Simulation summary

| Formula | Symmetry | Functional | K0 [GPa] |
|---|---|---|---|
| NbI3 | Pmmn | r2SCAN+rVV10 | 16 |
| YCuZn4 | P-6m2 | PBEsol | 101 |
| half-Heusler LiZnAs | F-43m | r2SCAN | 61 |
| PtAlGe | F-43m | PBEsol | 140 |